Calculated properties

Compound & Symmetry & Case & Theory & Valence band maximum below the vacuum level [eV] \\
\hline
InGa$_{2}$B$_{2}$Sb$_{5}$(11-20) slab & #160 & 4.1-Å-thick slab & LDA & 5.2 \\
InGa$_{2}$AlP$_{4}$(11-20) slab & #156 & 9.8-Å-thick slab & HSE06 & 5.9 \\